polar orthorhombic ZrO₂, +1% biaxial strain in the (010) plane, other dimensions held / PBEsol / E_strain 3.256 meV per atom / mean in-plane stress (negative in compression) 4.516 GPa